Computed values

Cu2ZnSnSeS3 (space group P1)
functional: PBEsol
average nearest-neighbor distance around Se (CN = 4): 2.456 angstrom

CaY2Se4 (space group P2/m)
functional: PBEsol
average nearest-neighbor distance around Se (CN = 4): 2.861 angstrom

Cd4STeSe2 (space group Pm)
functional: LDA
average nearest-neighbor distance around Se (CN = 4): 2.614 angstrom
average nearest-neighbor distance around Te (CN = 4): 2.750 angstrom

Cd4ZnSe5 (space group Cm)
functional: PBEsol
average nearest-neighbor distance around Se (CN = 4): 2.593 angstrom